Computed values

Hg$_{2}$MnTi$_{2}$S$_{6}$ (No. 12) by r2SCAN+rVV10 -> net magnetization 0.25 μ_B/atom
orthorhombic copper(II) tantalate by r²SCAN -> net magnetization 0.00 μ_B/atom
Rb$_{3}$CdPu$_{2}$O$_{9}$ (No. 8) by r²SCAN -> net magnetization 0.00 μ_B/atom
Mn2VI6 (C2/m) by r2SCAN+U+rVV10 -> net magnetization 0.00 μ_B/atom
plutonium(III) fluoride (No. 194) by r2SCAN+U -> net magnetization 1.25 μ_B/atom
ZrTiSi (No. 139) by r²SCAN -> net magnetization 0.00 μ_B/atom
RbAgCuCl$_{5}$ (No. 15) by r2SCAN+U+rVV10 -> net magnetization 0.00 μ_B/atom
Ti$_{5}$AuAl$_{2}$ (No. 139) by r²SCAN -> net magnetization 0.00 μ_B/atom